DFT results

Sc3RuC4/SiGe (110) interface by r2SCAN with HSE06 band edges (remark: this method failed its lab check) → ΦBn 0.66 eV, ΦBp 0.37 eV